Within r2SCAN+rVV10, the etch step (*Ge)2(*SiH)SiH + H2O2(g) → (*Ge)2SiH(OH) + *SiH(OH) (H2O2 breaking the Si-Si dimer bond; Ge in place of two of the site's Si neighbours) on Si(100)-(2×1), with one H on each dimer atom (1.18 nm² cell) (remark: its electronic state is in doubt; other bonds change too; the etchant has already bound at the start; the saddle may be that of another motion) is found to have a zero-point correction to the activation barrier (from an intermediate) of -0.05 eV and a ZPVE correction to the saddle-point energy relative to isolated reactants of -0.03 eV. Within r2SCAN+rVV10, the etch step (*Ge)(*GeH)(*Si)Si(OH) + HF(g) + H2O(g) → (*Ge)(*GeH)(*Si)SiF + H2O(g) + H2O(g) (HF replacing OH, with H2O as the proton's relay) on Si0.5Ge0.5(100) surface with OH on the Si atom and H on the Ge atom of every dimer, on alternating sides of the dimer row (at the Si that starts bonded to O at 1.66, Si at 2.36, Ge at 2.40 and Ge at 2.47 Å, whose 1.66 Å bond breaks, 1.22 nm² cell) (remark: one random arrangement of the alloy; the saddle covers only part of the step) is found to have a zero-point vibrational energy (ZPVE) correction to the barrier height from the adsorbed state of -0.03 eV and a ΔE_ZPE of the transition state vs. separated reactants of 0.18 eV. The etch step (*O)2SiF2 + HCOOH(g) → (*O)SiF2(OCHO) + *OH (HCOOH breaking the Si-O back bond) on hydroxylated α-quartz SiO2(0001) surface with a geminal silanol density of 9.7 OH/nm² (1.44 nm² cell) was studied in r2SCAN+rVV10, where its ΔE_ZPE for the barrier measured from the adsorbed state equals -0.04 eV, its ZPVE correction to the saddle-point energy relative to isolated reactants equals 0.03 eV, its zero-point energy contribution to the adsorption energy prior to reaction equals 0.07 eV and its ZPVE correction to ΔE_rxn (product relative to separated reactants) equals 0.04 eV. Within r2SCAN+rVV10, the reaction Ge-H* + SiH3(NiPr2) → Ge-SiH3* + HNiPr2 (ligand exchange on a hydrogen-ended surface) on H-terminated Ge(100)-(2×1) with one H per dimer atom (1.28 nm² cell) is found to have a ZPE(TS) − ZPE(adsorbed state) of 0.12 eV, a ΔE_ZPE of the TS with respect to the separated reactants of 0.13 eV, a ZPE contribution to the adsorption energy of the precursor state before reaction of 0.01 eV and a zero-point correction to ΔE_rxn, from the separated reactants to the separated products of 0.08 eV.